CO adsorbed on AlN(0001), with NH2 on three in four of the top Al atoms and NH3 on the rest, coverage 1.00 per nm², intact
functional: r2SCAN+rVV10
remark: the slab has an unscreened polarization field
shortest nonbonded distance from adsorbate C to surface N: 3.09 Å
largest change in C-O bond length on adsorption: 0.001 Å

CO2 on β-Si3N4(0001) with surface coverages of 6.0 NH2/nm² and 6.0 NH/nm², coverage 0.67 per nm², intact
functional: r2SCAN+rVV10
shortest nonbonded distance from adsorbate C to surface N: 3.02 Å
largest change in C-O bond length on adsorption: 0.003 Å